Compound; Symmetry; Case; Functional; Remark; Result
otherwise H-passivated 3C-SiC(001)-2×1; -; reaction SiH3CH3(g) → SiH2CH3* + H* (dissociative adsorption) at the two atoms of one dimer (bare Si and bare Si), cell cross-section 1.52 nm² parallel to the surface; HSE06-D3(BJ)//r²SCAN+rVV10; not checked against measurements; "adsorption energy before reaction (negative if bound) -0.89 eV; reaction energy (from the separated reactants to the product) -3.41 eV"
a-SiO2 with 4.1 F atoms/nm²; -; "etch step (*O)SiF3 + CH3F(g) → *OCH3 + SiF4(g) (CH3F breaking the last Si-O back bond; once the site has reacted with 2 HF), Si site, reactant r(Si-F) = 1.56, 1.57, 1.57 Å and r(Si-O) = 1.60 Å, rupture of the 1.60 Å bond, A_cell = 1.45 nm²"; HSE06-D3(BJ)//r²SCAN+rVV10 with a CCSD(T) cluster correction; "r2SCAN+rVV10 missed its lab check on barriers; one patch of a glass that a learned potential made; one site of one small amorphous model; the surface is metastable, as it has a lower form"; "activation barrier (from the adsorbed state) 3.10 eV; transition-state energy (relative to the separated reactants) 2.76 eV; reverse barrier (from the adsorbed products) 2.80 eV"
adsorbed MoO2Cl2 on Mo(321) with preadsorbed Al at 5.4 atoms/nm²; -; 1.11 nm² of surface per periodic cell; rev-vdW-DF2; it may split as it lands; "net Bader charge on the adsorbate -3.24 e; work function change on adsorption 0.03 eV; highest harmonic wavenumber of the adsorbate 541 cm-1"
inward diffusion of N at the Si-terminated TaSi2(10-12) surface; -; the most weakly bound atom of an adsorbed layer of 9.8 N atoms/nm² (10 per cell), with the others left on the surface, from its most stable site on the surface to that up to 2.15 Å deep; rev-vdW-DF2; "not checked against measurements; the layer reconstructs the surface, and other reconstructions may be lower; the saddle leads to a state with a displaced host atom"; rate prefactor (300 °C) 7.3e+12 s⁻¹
clean rutile GeO2(110); -; ordered monolayer of the sulfonic acid C10H5F17O3S (R-SO3H → RSO3* + H*, R = 1H,1H,2H,2H-perfluorodecyl, H* on a surface anion), coverage 3.74 molecules nm⁻², 2 per surface cell; optB88-vdW on rev-vdW-DF2 geometries; "not checked against measurements; sensitive to the slab's thickness"; reaction energy per molecule (from the uncoated surface and the gas, negative if favourable) -3.19 eV
gaseous Sr(OH); -; name: hydroxostrontium; binary-encounter-Bethe (BEB) theory on Hartree-Fock orbitals with an ωB97M-V threshold; this method missed its lab check; peak total electron-impact ionization cross section 7.40 Å²
amorphous HfO2 with 6.7 F atoms/nm²; -; Cl atom (bonded to Al, and to Hf of the surface) of intact adsorbed AlMe2Cl, areal coverage of 0.84 per square nanometer; r²SCAN+rVV10; "one small patch, and a learned potential made the glass; the surface is metastable, as it has a lower form"; "bond length Cl-Al 2.28 Å; bond length Cl-Hf (to the surface) 2.66 Å; height above the adsorbate-free surface's top heavy atom -1.1 Å"
amorphous indium-gallium oxide (3:1 In:Ga); -; "O atom (bonded to 1 In and 2 Ga; 3.26 Å from the defect) at interstitial H (charge -1; as a hydroxyl; nearest metals Ga at 2.7 Å, Ga at 2.7 Å, In at 2.8 Å, In at 2.8 Å and Ga at 3.2 Å)"; r2SCAN; "such values missed their lab check; a learned potential made the glass; metals trap two of the electrons, and in HSE06 such forms are almost never as stable as charge +1; includes a lasting rearrangement of the glass"; "quadrupole coupling C_Q of ¹⁷O 4.40 MHz; field-gradient asymmetry η 0.73"
ZrSiO4; I4_1/amd, #141; complex of a Zr monovacancy and a F-for-O substitution (VZr–FO), charge 0, spin 1/2, about C1 symmetry, nucleus: O with 1 Si at 1.69 Å and 1 Zr at 2.41 Å, with the most spin; HSE06; this charge is never the stable one; "isotropic ¹⁷O hyperfine coupling a -39.7 MHz; axial ¹⁷O hyperfine coupling b (A∥ = a + 2b) -132 MHz; quadrupole coupling eQVzz/h of ¹⁷O -14.9 MHz; field-gradient asymmetry η 0.31; net spin on the atom (in its Voronoi cell) 0.897 electrons; net s spin on the atom (in its PAW sphere) 0.011 electrons"
the reaction SiH3N(CH3)2* → SiH2N(CH3)2* + H* on Co/Si-terminated CoSi(100) precovered with 2.6 acac per nm²; -; 1.56 nm² cell, acac: acetylacetonate; rev-vdW-DF2; -; "Si-H distance in the transition state (breaking bond) 2.18 Å; magnitude of the transition state's imaginary frequency (rigid slab) 397 cm-1; net Bader charge on the adsorbate in the transition state -0.19 e; zero-point correction to the forward barrier -0.01 eV"
hydrogen-passivated (2×1) reconstruction of the germanium (001) surface, outside the reaction site; -; reaction SbCl3(g) → SbCl2* + Cl* (dissociative adsorption) at the two atoms of one dimer (bare Ge and bare Ge), cell cross-section 2.56 nm² parallel to the surface; r²SCAN+rVV10; not checked against measurements; "adsorption energy before reaction (negative if bound) -0.60 eV; reaction energy (from the separated reactants to the product) -2.22 eV"
CH3CH2I* → CH2CH2I* + H* on Cp-precovered Rh(111) (1.9 Cp/nm²); -; 1.57 nm² of surface per periodic cell; harmonic transition-state theory on optB88-vdW//rev-vdW-DF2; "the same calculation in rev-vdW-DF2 missed its lab check on clean surfaces' barriers; any barrier to entering the layer is left out; only an estimate, as no saddle converged; further bonds break past the saddle"; log10 of the reaction probability per collision from the gas (300 °C, if the layer doesn't block it) -0.6